amorphous SiO2 with a surface OH concentration of 4.1 per nm², reaction O-SiPh(OMe)2* + H2O → O-SiPh(OH)(OMe)* + MeOH (co-reactant's ligand exchange; following O-H* + SiPh(OMe)3 → O-SiPh(OMe)2* + MeOH; the grafted Si is bonded to one O of the surface), periodic surface cell, 1.45 nm² by transition-state theory on rev-vdW-DF2//r²SCAN+rVV10 (remark: r2SCAN+rVV10 missed its lab check on barriers; a higher saddle may lie on the way; one patch of a glass that a learned potential made) -> log10 k_ads→TS (k in s⁻¹) at 300 °C 2.2, log10 k_ads→TS (k in s⁻¹) at 400 °C 3.5
otherwise H-covered GaN(0001) surface at −1.5% biaxial in-plane strain, reaction NH2* + H* → NH3(g) (recombinative desorption) at two neighbouring top atoms (Ga-NH2 and Ga-H), θ_H = 0.75 ML, cell area 1.02 nm² by transition-state theory on r²SCAN+rVV10 (remark: this method missed its lab check on barriers; the products lie above the transition state; the surface rearranged as it relaxed) -> decadic logarithm of the kinetic constant for passing over the barrier, k in s⁻¹, at 700 °C 5.3, decadic logarithm of the kinetic constant for passing over the barrier, k in s⁻¹, at 900 °C 6.7, decadic logarithm of the kinetic constant for passing over the barrier, k in s⁻¹, at 1100 °C 7.8
otherwise H-terminated Si(001)-(2×1), reaction CH3* + H* → CH4(g) (recombinative desorption) at neighbouring atoms of two dimers in one row (Si-CH3 and Ge-H), periodic surface cell, 2.36 nm² by transition-state theory on rev-vdW-DF2//r²SCAN+rVV10 (remark: r2SCAN+rVV10 missed its lab check on barriers; a state with two lone dangling bonds may have a lower, spin-polarized form) -> decadic logarithm of the kinetic constant for passing over the barrier, k in s⁻¹, at 400 °C -5.2, decadic logarithm of the kinetic constant for passing over the barrier, k in s⁻¹, at 600 °C -1.0, decadic logarithm of the kinetic constant for passing over the barrier, k in s⁻¹, at 800 °C 1.7, decadic logarithm of the kinetic constant for passing over the barrier, k in s⁻¹, at 1000 °C 3.5
clean silicon (001) 2×1 surface under an equibiaxial in-plane strain of −1.5%, reaction P (adatom) + Si (top layer) → P (top layer) + Si (adatom) (an adatom's exchange into the top layer), periodic surface cell, 2.29 nm² by transition-state theory on r²SCAN+rVV10 (remark: not checked against measurements) -> decadic logarithm of the kinetic constant for passing over the barrier, k in s⁻¹, at 400 °C 4.8, decadic logarithm of the kinetic constant for passing over the barrier, k in s⁻¹, at 600 °C 6.7, decadic logarithm of the kinetic constant for passing over the barrier, k in s⁻¹, at 800 °C 7.9, decadic logarithm of the kinetic constant for passing over the barrier, k in s⁻¹, at 1000 °C 8.7
hydrogen-passivated silicon (110) surface outside the reaction site, reaction F* + H* → HF(g) (recombinative desorption) at two bonded surface atoms (Si-F and Si-H), periodic surface cell, 1.25 nm² by transition-state theory on HSE06-D3(BJ)//r²SCAN+rVV10 with a ωB97M-V cluster correction (remark: r2SCAN+rVV10 missed its lab check on barriers; the products lie above the transition state) -> decadic logarithm of the kinetic constant for passing over the barrier, k in s⁻¹, at 400 °C -10.0, decadic logarithm of the kinetic constant for passing over the barrier, k in s⁻¹, at 600 °C -4.6, decadic logarithm of the kinetic constant for passing over the barrier, k in s⁻¹, at 800 °C -1.3, decadic logarithm of the kinetic constant for passing over the barrier, k in s⁻¹, at 1000 °C 1.1
a-Si3N4 surface at coverages of 4.3 nm⁻² for NH2 and 4.3 nm⁻² for NH, etch step (*N)2(*NH)SiF + HF(g) + H2O(g) → (*N)(*NH)SiF2 + *NH + H2O(g) (HF breaking the Si-N back bond (to *N), with H2O as the proton's relay), attack on the 1.78 Å bond of the Si with pre-reaction bonds to F (1.61 Å) and N (1.70, 1.78, 1.82 Å), in a cell of 1.16 nm² by transition-state theory on rev-vdW-DF2//r²SCAN+rVV10 (remark: r2SCAN+rVV10 missed its lab check on barriers; a lower path may exist; its edge-sharing tetrahedra may be unusually reactive; one patch of a glass that a learned potential made; one site of one small amorphous model; the surface is metastable, as it has a lower form) -> log10 of the elementary-step rate constant in s⁻¹ from the adsorbed state at T = 25 °C -12.5, log10 of the elementary-step rate constant in s⁻¹ from the adsorbed state at T = 250 °C -2.2, log10 of the elementary-step rate constant in s⁻¹ from the adsorbed state at T = 600 °C 3.3
clean Si(001)-2×1, strained by +1.5% in its plane, reaction Ga (adatom) + Si (top layer) → Ga (top layer) + Si (adatom) (an adatom's exchange into the top layer), 2.44 nm² cell by transition-state theory on RPBE//r²SCAN+rVV10 (remark: not checked against measurements; a bare dimer is flat rather than buckled in some state; its electronic state is in doubt; on this stretched face a flat dimer may be lower) -> decadic logarithm of the kinetic constant for passing over the barrier, k in s⁻¹, at 400 °C 2.0, decadic logarithm of the kinetic constant for passing over the barrier, k in s⁻¹, at 600 °C 4.4, decadic logarithm of the kinetic constant for passing over the barrier, k in s⁻¹, at 800 °C 6.0, decadic logarithm of the kinetic constant for passing over the barrier, k in s⁻¹, at 1000 °C 7.1
clean 2×1-reconstructed Si(001) surface with one As impurity just beneath the reaction site, reaction AsH3(g) → AsH2* + H* (dissociative adsorption) at the two atoms of one dimer (bare Si and bare Si), periodic surface cell, 2.36 nm² by transition-state theory on HSE06-D3(BJ)//r²SCAN+rVV10 (remark: r2SCAN+rVV10 missed its lab check on barriers; its electronic state is in doubt) -> log10 k_ads→TS (k in s⁻¹) at 1000 °C 10.1
otherwise H-covered Si(001)-2×1, with one C atom in the nearest like top site that isn't bonded to the site, reaction Cl* + H* → HCl(g) (recombinative desorption) at neighbouring atoms of two dimers in one row (Si-Cl and Si-H), 2.36 nm² cell by transition-state theory on rev-vdW-DF2//r²SCAN+rVV10 (remark: r2SCAN+rVV10 missed its lab check on barriers; a lower path may exist; the products lie above the transition state) -> decadic logarithm of the kinetic constant for passing over the barrier, k in s⁻¹, at 400 °C -6.3, decadic logarithm of the kinetic constant for passing over the barrier, k in s⁻¹, at 600 °C -1.6, decadic logarithm of the kinetic constant for passing over the barrier, k in s⁻¹, at 800 °C 1.3, decadic logarithm of the kinetic constant for passing over the barrier, k in s⁻¹, at 1000 °C 3.3